Li3CoAl2 (P-3m1) by PBE → total magnetic moment per atom 0.00 μ_B/atom
trigonal Al<sub>2</sub>Co<sub>2</sub>Ge (No. 164) by r2SCAN → total magnetic moment per atom 0.00 μ_B/atom
ZrMoTc2 (P4/mmm) by r2SCAN → total magnetic moment per atom 0.00 μ_B/atom
Ag2CdSnS4 (Pmn21) by r2SCAN+rVV10 → total magnetic moment per atom 0.00 μ_B/atom
hexagonal ScTlSe<sub>2</sub> (No. 194) by r2SCAN+rVV10 → total magnetic moment per atom 0.00 μ_B/atom
orthorhombic LaSrO<sub>2</sub>Br (No. 63) by HSE06 → total magnetic moment per atom 0.00 μ_B/atom
NaBaAs (P-62m) by r2SCAN → total magnetic moment per atom 0.00 μ_B/atom
tetragonal TaLiH<sub>4</sub> (No. 141) by r2SCAN → total magnetic moment per atom 0.00 μ_B/atom
hexagonal Mg<sub>3</sub>CaB<sub>4</sub> (No. 187) by PBEsol → total magnetic moment per atom 0.00 μ_B/atom
hexagonal Al<sub>3</sub>Cu<sub>2</sub>Ca (No. 191) by r2SCAN → total magnetic moment per atom 0.00 μ_B/atom
monoclinic Hg<sub>4</sub>SiS<sub>6</sub> (No. 9) by r2SCAN+rVV10 → total magnetic moment per atom 0.00 μ_B/atom
monoclinic BiAsO<sub>4</sub> (No. 11) by r2SCAN+D4 → total magnetic moment per atom 0.00 μ_B/atom
Na2PdSb (F-43m) by r2SCAN → total magnetic moment per atom 0.00 μ_B/atom
tetragonal TlTe<sub>4</sub> (No. 139) by r2SCAN+rVV10 → total magnetic moment per atom 0.00 μ_B/atom
monoclinic CsAsF<sub>4</sub> (No. 4) by r2SCAN → total magnetic moment per atom 0.00 μ_B/atom
MgInCl3 (Pm-3m) by r2SCAN → total magnetic moment per atom 0.00 μ_B/atom
NbZn2Ge (I4/mmm) by r2SCAN → total magnetic moment per atom 0.00 μ_B/atom
RbAgTe (P4/nmm) by r2SCAN+rVV10 → total magnetic moment per atom 0.00 μ_B/atom
cubic InPdMg (No. 216) by PBEsol → total magnetic moment per atom 0.00 μ_B/atom
LiCaLaN2 (P3m1) by r2SCAN+rVV10 → total magnetic moment per atom 0.00 μ_B/atom
tetragonal SiO<sub>2</sub> (No. 87) by r2SCAN+rVV10 → total magnetic moment per atom 0.00 μ_B/atom
rhombohedral TaBiBa<sub>2</sub>O<sub>6</sub> by r2SCAN+rVV10 → total magnetic moment per atom 0.00 μ_B/atom
orthorhombic WO<sub>2</sub>Cl<sub>2</sub> (No. 44) by r2SCAN+D4 → total magnetic moment per atom 0.00 μ_B/atom
rhombohedral BiSnNi<sub>3</sub>S<sub>2</sub> (No. 166) by r2SCAN → total magnetic moment per atom 0.00 μ_B/atom
trigonal NiAs<sub>2</sub>O<sub>6</sub> (No. 162) by r2SCAN → total magnetic moment per atom 0.00 μ_B/atom
γ-GeSe by r2SCAN+D4 → total magnetic moment per atom 0.00 μ_B/atom
trigonal Nb<sub>2</sub>Cs<sub>3</sub>Cl<sub>15</sub> (No. 150) by r2SCAN+rVV10 → total magnetic moment per atom 0.00 μ_B/atom
monoclinic ZrBrCl<sub>4</sub> (No. 5) by optB86b-vdW → total magnetic moment per atom 0.00 μ_B/atom
tetragonal LaK<sub>2</sub>BrF<sub>4</sub> (No. 123) by PBEsol → total magnetic moment per atom 0.00 μ_B/atom
CuSi2P3 (Cc) by HSE06 → total magnetic moment per atom 0.00 μ_B/atom
Hf3SnC (Pm-3m) by PBEsol → total magnetic moment per atom 0.00 μ_B/atom
orthorhombic TeCl<sub>4</sub> (No. 43) by r2SCAN+rVV10 → total magnetic moment per atom 0.00 μ_B/atom